Task: estimate the r2SCAN result for a (10-10)-oriented surface of hexagonal Zr-V-Zn compound ZrVZn4 (P63mc, no. 186).
Answer: surface energy 1.74 J m⁻²

Q: What does r2SCAN give for a (11-22)-oriented surface of trigonal scandium hafnium titanium nitride (ScHf2Ti6N9) (P-31m, no. 162)?
A: The surface energy is 1.51 J m⁻².